As3 Ga4 N1 in P4̄3m
functional: r2SCAN
volumetric mass density: 5.527 g/cm3
avg. NN distance rNN: 2.206 Å
cell parameter a: 5.378 Å
As–neighbour distance averaged over the 4 closest atoms: 2.425 Å
N–neighbour distance averaged over the 4 closest atoms: 2.075 Å